DFT results

DFT (LDA) predicts that Mg2GaAl3O8 in Cm (-2.4% uniaxial strain along [010]) has a calculated lowest direct band-gap energy E_dir of 3.444 eV.
PW91 predicts that a two-dimensional (2D) nanosheet of Hf2TiS4Se2 has a calculated lowest direct band-gap energy E_dir of 0.396 eV.